Calculated properties

We ran HSE on a substitutional Zn impurity at the Ga site adjacent to a substitutional Zr impurity at the Ga site in β-Ga2O3 (charge +1, spin 1/2, on the Ga site with 4 O at a mean 1.84 Å and the Ga site with 6 O at a mean 2.00 Å, about C1 symmetry, nucleus: Ga with 6 O at 1.92 to 2.06 Å, 2.02 Å from the atom with the most spin) (remark: the isotropic part lacks core polarization) and found that its ⁶⁹Ga isotropic hyperfine coupling is -48.3 MHz and its Ga-69 dipolar hyperfine constant A_dip (A∥ = A_iso + 2A_dip) is -0.15 MHz.